Simulation summary

gas-phase dissociation NbCl5(NHMe2) → NbCl4(NHMe2) + Cl by r2SCAN-D4//ωB97X-D3(BJ) (remark: not checked against measurements) → bond dissociation energy at 0 K 3.13 eV
the aqueous half-reaction [Te(OH)6] + 2 e⁻ ⇌ [TeO3]²⁻ + 3 H2O by PBE0-D3(BJ)/SMD//B3LYP-D4 with 12 explicit outer waters (remark: the method's mean absolute error on like measurements is 0.19 V) → standard reduction potential vs SHE 0.59 V
loss of one H atom from adsorbed N2H4 to the Mo(321) surface, leaving NH2NH* and H*, at a CH2CHCH2 precoverage of 2.7 per nm², 1.11 nm² surface supercell by optB88-vdW//rev-vdW-DF2 (remark: the same calculation in rev-vdW-DF2 missed its lab check on clean surfaces' barriers) → reverse activation barrier from the separately adsorbed products 1.34 eV, energy of the transition state less that on the clean surface, both relative to the gas 0.29 eV
vapor-phase conversion of SiH(CH2CH3)2(CH3) and Zn(C2H5)2 into SiH(CH2CH3)3 and Zn(C2H5)(CH3) by exchange of ligands by r2SCAN-D4//ωB97X-D3(BJ) (remark: not checked against measurements) → reaction enthalpy at 298 K -8.5 kJ/mol
amorphous Al2O3 with 7.2 OH per nm², reacted ZrCp(NMe2)3 (turned into C11H24N3Zr (with H from the slab, on O)), coverage 0.45 per nm² by r2SCAN on r2SCAN+rVV10 geometries (remark: one small patch, and a learned potential made the glass; the surface is metastable, as it has a lower form; other products may be lower) → shift of the vacuum level by the adsorbate (relative to the adsorbate-free surface) -0.65 eV
acetylacetone (enol) adsorbed on GaN(0001), with three Cl for every four top Ga atoms, molecular adsorption, coverage 0.95 nm⁻² by r2SCAN+rVV10 in VASP (remark: not checked against measurements; the slab has an unscreened polarization field) → adsorption energy (negative if bound) -0.48 eV
monoclinic ZrO2, Se on the O site (SeO), charge +3, spin 1/2, on the O site with 3 Zr at a mean 2.09 Å, about C1 symmetry, nucleus: Zr with 6 O at 2.03 to 2.33 Å and 1 Se at 2.98 Å, 2.98 Å from the atom with the most spin by DD-PBE0 on HSE06 geometries (remark: this charge is never the stable one) → quadrupole coupling eQVzz/h of ⁹¹Zr -55.3 MHz, net spin on the atom (in its Voronoi cell) 0.046 electrons
β-ZrF4(100) slab with one ZrF4 unit added, reaction Zr(CO)* + 4 F* → ZrF4(CO)(g) at the added Zr atom (originally bonded to 6 F), surface unit cell of 1.54 nm² by r2SCAN+rVV10 (remark: not checked against measurements) → desorption energy of the etch product 2.21 eV
a-GaZnO (Ga:Zn = 5:1), O atom (neighbours Ga at 1.84 Å (which has 4 O), Zn at 1.87 Å (4 O), Ga at 1.91 Å (3 O); 2.93 Å from the defect) at an O vacancy holding one H (charge 0; as H on metal; the missing O was bonded to 3 Ga; nearest metals Ga at 2.0 Å, Ga at 2.0 Å, Ga at 2.1 Å, Ga at 3.2 Å and Ga at 3.4 Å) by LAK on r2SCAN geometries (remark: not checked against measurements; a learned potential made the glass; it may ionize in a larger cell; this form is never the stable one in HSE06) → isotropic ¹⁷O hyperfine coupling -154 MHz, principal ¹⁷O hyperfine value (smallest in size) -147 MHz, principal ¹⁷O hyperfine value (middle in size) -147 MHz, principal ¹⁷O hyperfine value (largest in size) -168 MHz
clean Ge(100)-p(2×2) with buckled dimers, P atom (bonded to 3 H, and to Ge of the surface) of intact adsorbed PH3, coverage 0.78 × 10¹⁴ cm⁻² by PBEsol ΔSCF on r2SCAN+rVV10 geometries (remark: its lab check passed, but had no case like this) → core-level P 2p3/2 binding energy (from the vacuum level of the adsorbate-free surface, calibrated to one measured line) 136.32 eV
CdSe in F-43m, in shear on (111) along [11-2], other stresses relaxed by RPBE → true shear stress (at 1.4% shear strain) 0.15 GPa, true shear stress (at 3.5% shear strain) 0.37 GPa, true shear stress (at 7% shear strain) 0.69 GPa, true shear stress (at 10.5% shear strain) 0.97 GPa, true shear stress (at 14% shear strain) 1.21 GPa, true shear stress (at 17.5% shear strain) 1.42 GPa
restructured clean m-HfO2(001) after adsorption of 11.4 HBr molecules per nm², surface unit cell of 1.05 nm² by r2SCAN+rVV10 (remark: a rebuilt layer, which a real surface needn't reach) → mean Bader charge before the modification (lifted surface O bonded to 2 H of the added atoms) -1.25 e, mean Bader charge after the modification (lifted surface O bonded to 2 H of the added atoms) -1.26 e, mean length of the intact back bonds to Hf before the modification (lifted surface O bonded to 2 H of the added atoms) 1.923 Å, mean length of the intact back bonds to Hf after the modification (lifted surface O bonded to 2 H of the added atoms) 2.190 Å